SiP2O7 in Pa-3 / HSE06+D3 / calculated band gap Eg: 8.11 eV